LiVF3 [R3c, #161] was studied in r2SCAN+U, where its lead of the best altermagnetic order over the best other equals -3.6 meV per magnetic atom.

Within r2SCAN+U, CuMnTeO4F2 [Pna2_1, #33] is found to have a lead of the best altermagnetic order over the best other of -8.1 meV per magnetic atom.

Within r2SCAN+U, Cu2MoO5 [P2_1/c, #14] is found to have a lead of the best altermagnetic order over the best other of -1.6 meV per magnetic atom.

Within r2SCAN+U, copper monoxide [P4_2/m, #84] is found to have a lead of the best altermagnetic order over the best other of -18.8 meV per magnetic atom.

Within r2SCAN, monoclinic gadolinium molybdate is found to have a lead of the best altermagnetic order over the best other of 0.0 meV per magnetic atom.

DyFeC [P4_2/mmc, #131] was studied in r2SCAN, where its lead of the best altermagnetic order over the best other equals -154.8 meV per magnetic atom.

Within r2SCAN+U, Mo2SbO6 [P4_2/mnm, #136] is found to have a lead of the best altermagnetic order over the best other of -16.2 meV per magnetic atom.

Within r2SCAN+U, dinickel trioxide [Fddd, #70] is found to have a lead of the best altermagnetic order over the best other of -119.1 meV per magnetic atom.

Ti4O5 [I4/m, #87] was studied in r2SCAN+U, where its lead of the best altermagnetic order over the best other equals -166.8 meV per magnetic atom.

nickel tungsten oxide [I4_1md, #109] was studied in r2SCAN+U, where its lead of the best altermagnetic order over the best other equals -4.8 meV per magnetic atom.

Within r2SCAN+U, Cu2PdO3 [C2/c] is found to have a lead of the best altermagnetic order over the best other of -2.9 meV per magnetic atom.

MnFe3O2(PO4)2 [C2, #5] was studied in r2SCAN+U, where its lead of the best altermagnetic order over the best other equals -2.5 meV per magnetic atom.

TiTcO4 [P-42_1m, #113] was studied in r2SCAN+U, where its lead of the best altermagnetic order over the best other equals -1.8 meV per magnetic atom.

Fe2VO5 [C2/c] was studied in r2SCAN+U, where its lead of the best altermagnetic order over the best other equals -11.9 meV per magnetic atom.

Within r2SCAN, Mn2NiCu5 [P4/mmm, #123] is found to have a lead of the best altermagnetic order over the best other of -3.6 meV per magnetic atom.

Within r2SCAN, CrZrO4 [I4_1md, #109] is found to have a lead of the best altermagnetic order over the best other of -74.2 meV per magnetic atom.

MnOF [Pmn2_1, #31] was studied in r2SCAN+U, where its lead of the best altermagnetic order over the best other equals -145.5 meV per magnetic atom.

Co4Fe8V3O18(PO4)3 [C2] was studied in r2SCAN+U, where its lead of the best altermagnetic order over the best other equals 10.0 meV per magnetic atom, its mean altermagnetic splitting equals 0.166 eV and its largest altermagnetic splitting equals 0.51 eV.

Within r2SCAN, WTcO4 [I4_1md, #109] is found to have a lead of the best altermagnetic order over the best other of -78.3 meV per magnetic atom.

CuBeO2 [P41212] was studied in r2SCAN+U, where its lead of the best altermagnetic order over the best other equals -8.8 meV per magnetic atom.

cobaltous oxide [P4_2/mnm, #136] was studied in r2SCAN+U, where its lead of the best altermagnetic order over the best other equals -17.2 meV per magnetic atom.

BiRuO4 [Pbcn, #60] was studied in r2SCAN, where its lead of the best altermagnetic order over the best other equals -43.1 meV per magnetic atom.

YbPaO3 [Pnma] was studied in r2SCAN, where its lead of the best altermagnetic order over the best other equals -0.8 meV per magnetic atom.

MnMo2O4 [Fd-3m] was studied in r2SCAN+U, where its lead of the best altermagnetic order over the best other equals -4.1 meV per magnetic atom.